{"formula": "CO adlayer on the Al-terminated NiAl(100) surface", "case": "slab area 1.0 × 10⁻¹⁴ cm² per cell", "xc": "rev-vdW-DF2", "remark": "not checked against measurements; at best metastable in rev-vdW-DF2; a forced packing, past saturation", "mean adsorption energy per adsorbate (negative if bound) (14.1 per nm²) [eV]": -0.66, "mean adsorption energy per adsorbate (negative if bound) (16.1 per nm²) [eV]": -0.37}
{"formula": "CH3-covered Rh(100)", "case": "slab area 1.16 × 10⁻¹⁴ cm² per cell", "xc": "optB88-vdW//rev-vdW-DF2", "mean adsorption energy per adsorbate (negative if bound) (0.9 per nm²) [eV]": -2.13, "mean adsorption energy per adsorbate (negative if bound) (3.4 per nm²) [eV]": -2.12, "mean adsorption energy per adsorbate (negative if bound) (5.2 per nm²) [eV]": -2.10, "mean adsorption energy per adsorbate (negative if bound) (6.9 per nm²) [eV]": -2.14, "mean adsorption energy per adsorbate (negative if bound) (8.6 per nm²) [eV]": -2.01, "mean adsorption energy per adsorbate (negative if bound) (10.3 per nm²) [eV]": -1.83}
{"formula": "adlayer of dmbd on Al/Ru-terminated RuAl(110)", "case": "1.77 nm² cell, dmbd: 2,3-dimethylbutadiene", "xc": "rev-vdW-DF2", "remark": "not checked against measurements; lies above a mixture of thinner and denser layers in rev-vdW-DF2", "mean adsorption energy per adsorbate (negative if bound) (2.8 per nm²) [eV]": -1.44}
{"formula": "CO adlayer on the Al/Cu-terminated (101) surface of θ-CuAl2", "case": "slab area 1.41 × 10⁻¹⁴ cm² per cell", "xc": "RPBE//rev-vdW-DF2", "remark": "not checked against measurements; at best metastable in rev-vdW-DF2; a forced packing, past saturation", "mean adsorption energy per adsorbate (negative if bound) (15.6 per nm²) [eV]": 0.12}
{"formula": "AlF adlayer/Al-terminated D0₂₃-ZrAl3(110)", "case": "slab area 1.47 × 10⁻¹⁴ cm² per cell", "xc": "RPBE//rev-vdW-DF2", "remark": "not checked against measurements; lies above a mixture of thinner and denser layers in rev-vdW-DF2", "mean adsorption energy per adsorbate (negative if bound) (2.0 per nm²) [eV]": -1.61, "mean adsorption energy per adsorbate (negative if bound) (4.1 per nm²) [eV]": -1.48, "mean adsorption energy per adsorbate (negative if bound) (6.1 per nm²) [eV]": -1.56, "mean adsorption energy per adsorbate (negative if bound) (8.2 per nm²) [eV]": -1.56}